isolated neutral In–Xe atom pair, lowest-energy electronic state found by scalar-relativistic r2SCAN => E(HOMO) at a distance of 0.35 Å -1.41 eV, E(HOMO) at a distance of 0.4 Å -1.68 eV, E(HOMO) at a distance of 0.45 Å -3.50 eV, E(HOMO) at a distance of 0.5 Å -4.97 eV, E(HOMO) at a distance of 0.6 Å -5.30 eV, E(HOMO) at a distance of 0.7 Å -4.42 eV
Ru at the Σ9 (221)[1-10] symmetric tilt grain boundary in bcc Mo, solute concentration per unit boundary area: 1.12 nm⁻² by r²SCAN (remark: this method missed its lab check) => ΔE_seg of the lowest-energy segregation site vs. the most stable bulk Mo site (negative = favourable) -1.43 eV
a-InGaZnO4, In atom (neighbours O at 2.05, 2.09, 2.36 and 2.43 Å; H at 1.69 Å; nearest metal Ga at 3.12 Å; 1.69 Å from the defect) at an O vacancy holding two H (charge 0; as two H on metals; the missing O was bonded to 2 In and 1 Ga; nearest metals In at 2.0 Å, Ga at 2.0 Å, In at 2.9 Å, Ga at 3.6 Å and Ga at 3.9 Å) by r²SCAN (remark: such values missed their lab check, which had only other elements; a learned potential made the glass; includes a lasting rearrangement of the glass) => quadrupole coupling constant C_Q of ¹¹⁵In -570 MHz, electric field gradient asymmetry parameter 0.53
amorphous multicomponent oxide with In, Ga and Zn cations in a mole ratio of 1:3:6, O atom (of a hydroxyl; neighbours Zn at 1.98 Å (which has 4 O), In at 2.13 Å (5 O); H at 0.970 Å; 0.97 Å from the defect) at an O vacancy holding two H (charge +2; as one H on metal and a hydroxyl; the missing O was bonded to 1 Ga and 3 Zn; nearest metals Ga at 1.8 Å, Zn at 2.1 Å, Zn at 2.3 Å, Zn at 2.8 Å and Zn at 3.3 Å) by LAK on r2SCAN geometries (remark: such values missed their lab check; a learned potential made the glass; the structure isn't a minimum in HSE06; the sign means little, as η is near 1) => NQCC C_Q for ¹⁷O -7.19 MHz, electric field gradient asymmetry parameter 0.97